Calculated properties

low-density non-crystalline InGaZnO$_{4}$ (mass density 5.24 g/cm³), H atom (neighbours Ga at 1.59 Å (which has 3 O), Zn at 2.03 Å (3 O); nearest O at 2.82 and 2.86 Å) at an O vacancy holding two H (charge +2; as one H on metal and a hydroxyl; the missing O was bonded to 2 Ga and 1 Zn; nearest metals Ga at 1.8 Å, Zn at 2.0 Å, Ga at 2.7 Å, Zn at 3.1 Å and Zn at 3.6 Å); DFT (r2SCAN) (remark: such values missed their lab check, which had only other elements; a learned potential made the glass); electric quadrupole coupling constant C_Q of the ²H nucleus 0.072 MHz; EFG asymmetry parameter η 0.16